Calculated properties

With HSE06, we obtain for Cr on Ga's site in beta-Ga2O3 (C2/m) (on the Ga site with 6 O neighbours at a mean 2.00 Å, net spin 1 μB at charge +2 and 2 μB at charge +1, in a metastable form at charge +2) (remark: may be a broken-symmetry spin state; the carrier changes its orbital on the way; the host also self-traps holes; such barriers missed their lab check, and real ones can be far lower) a classical barrier for hole capture at charge state +1 (configuration-coordinate diagram) of 0.22 eV.
With PBEsol ΔSCF on r2SCAN+rVV10 geometries, we obtain for a surface Hf atom (bonded to 6 O, and to N of the adsorbate; 1.8 Å below the adsorbate-free surface's top heavy atom; one of 2 alike) beside the adsorbed product of the step O-H* + Zr(NMe2)4 → O-Zr(NMe2)3* + HNMe2 on hydroxylated monoclinic HfO2(-111), with 2.3 terminal OH and 2.3 bridging OH per nm² (coverage 0.76 per nm²) (remark: its lab check passed, but had no case like this; the product may have lower forms; less sure for a transition metal in a compound) a hafnium 4f7/2 core-electron binding energy shift (ΔCEBE) from the same level in the substrate of -0.06 eV.
Calculations on a cluster of 3 Rh atoms on Mo(110) precovered with 0.5 ML of O at threefold sites in a (2×1) pattern (lowest form found, including any reaction with the surface) with r2SCAN+rVV10 (remark: this method missed its lab check; it reacts with the surface, and a lower structure may well be missing) yield an E<sub>b</sub> = [n E<sub>adatom</sub>/slab − E<sub>cluster</sub>/slab − (n − 1) E<sub>slab</sub>]/n of 0.63 eV, an E/atom above the bulk metal of 0.39 eV and an average binding energy per atom of the supported cluster, free-atom reference (positive = bound) of 5.39 eV.
Calculations on gaseous Ga(EtCp)Me2 (name: (ethylcyclopentadienyl)dimethylgallium) with binary-encounter-Bethe (BEB) theory on Hartree-Fock orbitals with an ωB97M-V threshold (remark: not checked against measurements) yield a total electron ionization cross section at 8 eV of 0.00280 Å², a total electron ionization cross section at 10 eV of 0.775 Å², a total electron ionization cross section at 12 eV of 1.78 Å², a total electron ionization cross section at 15 eV of 3.86 Å², a total electron ionization cross section at 20 eV of 9.23 Å² and a total electron ionization cross section at 30 eV of 17.1 Å².
With HSE06 on r2SCAN geometries, we obtain for an O atom (neighbours Zn at 1.97 Å (which has 4 O), Zn at 2.06 Å (4 O), In at 2.16 Å (6 O), In at 2.26 Å (6 O); 3.02 Å from the defect) at an O vacancy (charge +1; the missing O was bonded to 2 In and 2 Zn; nearest metals Zn at 1.7 Å, In at 2.3 Å, In at 2.8 Å, Zn at 3.1 Å and Ga at 3.1 Å) in a-In–Ga–Zn–O with cation ratio In:Ga:Zn = 1:1:2 (remark: not checked against measurements; a learned potential made the glass; it may ionize in a larger cell; this form is never the stable one in HSE06) an isotropic component of the ¹⁷O hyperfine tensor of -78.4 MHz, a smallest-magnitude ¹⁷O A-tensor principal component of -69.1 MHz, a principal ¹⁷O hyperfine coupling constant of intermediate magnitude of -69.4 MHz and an oxygen-17 principal hyperfine parameter A of largest magnitude of -96.6 MHz.
Calculations on the gas-phase dissociative ionization e⁻ + SOF4 → SOF3⁺ + F + 2 e⁻ with B2GP-PLYP-D3(BJ)//ωB97X-D3(BJ) (remark: not checked against measurements) yield a 0 K thermochemical threshold energy of 12.26 eV.
Calculations on a fluorine interstitial defect in alpha-aluminium oxide (R-3c) (in the lowest form on its migration path) with PBEsol (remark: not checked against measurements) yield a lowest eigenvalue of the elastic dipole tensor in charge state -1, with the Fermi level at the VBM (positive for lattice expansion) of 2.0 eV, a middle of the three eigenvalues of the elastic dipole P, charge state q = -1, Fermi level pinned at the VBM, P > 0 for expansion of 19.0 eV and a P<sub>1</sub> in the -1 charge state for E<sub>F</sub> = E<sub>v</sub> (elastic dipole principal values ordered P<sub>1</sub> ≥ P<sub>2</sub> ≥ P<sub>3</sub>, positive for dilatation of the crystal) of 19.0 eV.
Calculations on an O atom (neighbours Ga at 1.85 Å (which has 4 O), In at 2.14 Å (4 O), Zn at 2.14 Å (4 O), Zn at 2.16 Å (5 O); 2.4 Å from the defect) at an O vacancy (charge +2; the missing O was bonded to 1 In, 1 Ga and 2 Zn; nearest metals In at 2.4 Å, Zn at 2.5 Å, Zn at 2.8 Å, Ga at 3.0 Å and Ga at 3.3 Å) in a-In–Ga–Zn–O with cation ratio In:Ga:Zn = 1:3:2 (1 eV broadening, energy scale calibrated to ZnO's measured peak) with LAK with a full core hole on r2SCAN geometries (remark: such values missed their lab check; a learned potential made the glass) yield an O K-edge absorption threshold (taken at a cross-section of 0.25 Mb) of 532.26 eV, an O K-edge XAS centroid (528–548 eV) of 538.27 eV, an energy position of peak 1 of 4 in the O K-edge X-ray absorption near-edge structure of 533.9 eV, an O K-edge absorption peak energy (2nd of 4 peaks) of 536.2 eV, an energy of the 3rd of 4 peaks in the O K-edge XAS spectrum of 543.4 eV and a location of the 4th of 4 maxima in the O K-edge absorption cross-section of 546.6 eV.
With r2SCAN-D4/SMD//B3LYP-D4 with no outer waters, we obtain for the aqueous equilibrium [Ru(H2O)6]³⁺ + SO4²⁻ ⇌ [Ru(SO4)(H2O)5]⁺ + H2O (ligand, in any protonation state: sulfate) (remark: the same calculation in ωB97M-V/SMD missed its lab check; the method's mean absolute error on like measurements is 8.8 log units) a log10 of the complex formation constant at 25 °C of 23.5.
With r2SCAN-D4/SMD//B3LYP-D4, we obtain for the oxidation of the Ge–Si bond in the SiGe cluster model GeF<sub>3</sub>-SiH<sub>3</sub> by HO<sub>2</sub>⁻ in water (3 further explicit waters, etchant at 1 mol/L, multistep oxidation) (remark: this method missed its lab check; ωB97M-V's barriers for Ge and SiGe are far above those from measured etch rates) an activation free energy at 25 °C (largest rise from the reactants or any earlier minimum) of 22.7 kJ mol⁻¹ and a log10 of the pseudo-first-order Eyring rate constant per bond in s⁻¹ at 25 °C and 1 mol/L etchant of 8.8.
With LAK + Boltzmann transport with a constant mean free path, we obtain for lithium magnesium palladium antimonide (LiMgPdSb) (F-43m) (r2SCAN structure) (remark: the same calculation in r2SCAN missed its lab check; the lattice has imaginary phonons at 295 K in one or more functionals) a 295 K Hall concentration (unsigned, from the mean Hall coefficient) of 0.983 ×10²² cm⁻³ and a μ<sub>H</sub>/λ at 295 K (mean free path λ in nm) of 1.11 cm² V⁻¹ s⁻¹.
Calculations on Al(N(CH<sub>3</sub>)<sub>2</sub>)F<sub>2</sub> fragment on the aluminum-terminated Al<sub>3</sub>Ti(110) surface with detailed balance with unit sticking on rev-vdW-DF2 (remark: this method missed its lab check on binding energies) yield a log₁₀ of the desorption rate coefficient in s⁻¹ at 200 °C of -7.6, a log₁₀ of the desorption rate coefficient in s⁻¹ at 300 °C of -3.1 and a log₁₀ of the desorption rate coefficient in s⁻¹ at 400 °C of 0.0.
Calculations on an O atom (bonded to 1 In, 2 Ga and 1 Zn; 3.93 Å from the defect) at interstitial H (charge +1; as a hydroxyl; nearest metals Ga at 2.3 Å, In at 2.5 Å, In at 2.8 Å, In at 3.1 Å and Zn at 3.2 Å) in a-InGaZnO<sub>4</sub> obtained at a quenching rate of 3 K ps⁻¹ with HSE06 on r2SCAN geometries (remark: such values missed their lab check; a learned potential made the glass) yield a C_Q (e²qQ/h) of ¹⁷O of 5.01 MHz.
Calculations on Al(C2H5)2(acac) adsorbed on Al/Co-terminated CoAl(110) (acac: acetylacetonate) with optB88-vdW//rev-vdW-DF2 (remark: the same calculation in rev-vdW-DF2 missed its lab check; the program warned about an electronic state) yield a binding energy to the surface (negative if bound) of -1.91 eV and a ΔE<sub>form</sub> (ref. Al(s), CH<sub>4</sub>(g), H<sub>2</sub>O(g), H<sub>2</sub>(g)) of 3.93 eV.
Calculations on polar orthorhombic (Pca21) HfO2 with Ce on 6.25% of the cation sites ((001) film at +1% biaxial strain, one quasi-random Hf30Ce2O64 cell) with r2SCAN+rVV10 yield a density ρ of 10.142 g cm⁻³ and an effective polar vibrational mode frequency of 292 1/cm.
With LAK on r2SCAN geometries, we obtain for an O atom (bonded to 3 Ga at 1.81 to 2.04 Å) in a-In–Ga–Zn–O with cation ratio In:Ga:Zn = 1:2:1 (defect-free, quenched sample 2) (remark: such values missed their lab check; a learned potential made the glass) a C_Q (e²qQ/h) of ¹⁷O of 5.15 MHz.
With r2SCAN+rVV10//rev-vdW-DF2, we obtain for Ni31Si12 (P321) (remark: not checked against measurements) a harmonic ΔG of formation at 200 °C of -0.483 eV atom⁻¹, a harmonic ΔG of formation at 300 °C of -0.485 eV atom⁻¹ and a harmonic ΔG of formation at 400 °C of -0.487 eV atom⁻¹.
Calculations on the reaction SiHCl3(g) → SiHCl2* + Cl* (dissociative adsorption) at the two atoms of one dimer (bare Si and bare Si) on Si<sub>0.5</sub>Ge<sub>0.5</sub>(001) 2×1 surface with spectator H adatoms away from the reaction site, its in-plane lattice fixed to that of Si (−2.0% strain) (2.36 nm² cell) with ωB97M-V//r2SCAN+rVV10 (remark: not checked against measurements; one random arrangement of the alloy) yield an adsorption energy prior to reaction, negative for binding of -0.53 eV and a reaction energy from separated reactants to product of -2.58 eV.
With HSE06-D3(BJ)//r2SCAN+rVV10, we obtain for the reaction N-H* + MoO2Cl2 → N-MoO2Cl* + HCl at a full inhibitor layer of dichlorodimethylsilane (bound by SiMe2Cl2 + H* → SiC2H6Cl* + HCl; 2.6 per nm²), less one molecule per cell, on amorphous Si<sub>3</sub>N<sub>4</sub> with 4.3 NH<sub>2</sub> and 4.3 NH per 100 Å² of surface (1.16 nm² cell) (remark: not checked against measurements; its edge-sharing tetrahedra may be unusually reactive; one patch of a glass that a learned potential made; the slab has a lower form) a ΔE<sub>r</sub> for non-interacting reactants going to non-interacting products of 0.00 eV.
With optB88-vdW//rev-vdW-DF2, we obtain for the H-transfer step from adsorbed CCHCHCHO to the W(110) surface, CCHCHCHO* → CCHCHCO* + H* (remark: not checked against measurements) a reaction energy for separately adsorbed reactants and products of -0.60 eV.
With HSE06 ΔSCF on r2SCAN+rVV10 geometries, we obtain for an O atom (in C2H5O2; bonded to H and C) of reacted acetic acid (turned into C2H5O2 (with H from the slab, on Si)) on H-capped Si(110) with H bonded 1:1 to the top-layer Si atoms (coverage 0.80 per nm²) (remark: not checked against measurements; other products may be lower) an O 1s CLS vs. gaseous AcOH (O site bonded to H and C) of -2.57 eV.
With LDA on r2SCAN+rVV10 geometries, we obtain for a free-standing (-111) film of 5 cation layers cut from monoclinic (P21/c) ZrO2 (with 4 H2O taken up on each face per 44 Å² cell) (remark: the same calculation in r2SCAN+rVV10 missed its lab check) a surface energy σ (mean of both faces, relative to the crystal and free H2O at 0 K) of -0.80 J m-2 and a mean H<sub>2</sub>O uptake energy per molecule, relative to the adsorbate-free film (negative if downhill) of -1.452 eV.
Calculations on Cl substituting for Co at the coincidence interface of B20 CoSi(001) with two sheets of graphene (one solute atom per 0.77 nm², matched at 4:15 surface cells, rotated by 15°, graphene strained by 0.8% and -3%) with RPBE+D4 (remark: not checked against measurements; an idealized interface, with no sites tried inside the graphene; the interface was relaxed in a higher electronic state; the solute relaxes over 1 Å off that site) yield an energy of the solute at its most stable segregation site minus that on a substitutional site in bulk CoSi of -5.92 eV.
With rev-vdW-DF2, we obtain for the surface dissociation step CH<sub>3</sub>CH(CH<sub>2</sub>)CH<sub>3</sub>* + * → CH<sub>3</sub>CH(CH<sub>2</sub>)CH<sub>2</sub>* + H* on Al/Ir-terminated IrAl(110) (remark: not checked against measurements) a reaction energy for separately adsorbed reactants and products of -0.27 eV.
Calculations on a Zn atom (bonded to 4 O; to 3 O without the defect; 3.78 Å from the defect) at an O vacancy (charge 0; the missing O was bonded to 4 Zn; nearest metals Zn at 1.5 Å, Zn at 1.6 Å, Zn at 2.3 Å, Zn at 2.4 Å and Zn at 3.6 Å) in gallium zinc oxide (amorphous, 1 Ga per 5 Zn) with r2SCAN (remark: such values missed their lab check; a learned potential made the glass) yield an electric quadrupole interaction constant C_Q(⁶⁷Zn) of 40.3 MHz and an EFG asymmetry parameter η of 0.75.
Calculations on the reactant-side complex (gas-phase oxidative addition, Ru(C<sub>6</sub>H<sub>6</sub>) + CH<sub>3</sub>OH → RuH(C<sub>6</sub>H<sub>6</sub>)(CH<sub>3</sub>O)) (triplet) with PBE0-D3(BJ)//ωB97X-D3(BJ) (ωB97X-V for some structures) (remark: not checked against measurements) yield an enthalpy at 298 K with respect to the infinitely separated reactants of -56.3 kJ mol⁻¹.
With ωB97X-D3(BJ), we obtain for gaseous BrCN (name: cyanogen bromide) a Hirshfeld charge on Br of 0.17 e, a Hirshfeld charge on C of 0.04 e and a Hirshfeld charge on N of -0.22 e.
Calculations on gaseous WCp2H⁺ (triplet, cation of: bis(cyclopentadienyl)hydridotungsten) with ωB97X-D3(BJ) yield a ZPE of 4.887 eV.
With DLPNO-CCSD(T)/CBS//B3LYP-D4 plus ωB97M-V/SMD solvation, we obtain for the hydrolysis of the Ge-H bond of GeH(SiH<sub>3</sub>)F-H (SiGe cluster model) in water (3 further explicit waters, in pure water, associative path) (remark: this method missed its lab check) a complexation free energy at 25 °C (reactant complex minus separated reactants) of 24.0 kJ mol⁻¹, a Gibbs free energy of the intermediate (adduct) relative to the separated reactants at 25 °C of 24.2 kJ mol⁻¹, a G<sub>rel</sub> of TS2 (Ge-H scission, 4 H transfers, T = 25 °C, isolated reactants as zero) of 156.0 kJ mol⁻¹ and a ΔG of the product complex vs. separated reactants (25 °C) of 5.8 kJ mol⁻¹.
With CCSD(T)//ωB97X-D3(BJ), we obtain for the gas-phase DI channel e⁻ + IrCl4 → 2e⁻ + IrCl3⁺ + Cl (remark: not checked against measurements; a ground state's spin is unsure) a 0 K thermochemical threshold energy of 11.59 eV.
With RPBE//rev-vdW-DF2, we obtain for the Ta(NH<sub>3</sub>)Br*-to-Ta(HBr)(NH<sub>2</sub>)* step on an ε-TaN(10-11) slab terminated by N atoms an energy barrier for the surface reaction from the adsorbed initial state of 2.01 eV.
With rev-vdW-DF2, we obtain for the band of the Si-C stretch of CH3 bonded to Si (mixed with the skeletal bend at Si bonded to C, two N and O; one mode per cell) at the reacting site after the step O-H* + SiMe2(NMe2)2 → O-SiMe(NMe2)2* + CH4 on a-SiO<sub>2</sub> (4.1 OH/nm²) (1.5 nm² cell) (remark: one small patch, and a learned potential made the glass; the product may have lower forms) an average bond length for the stretching mode of 1.861 Å.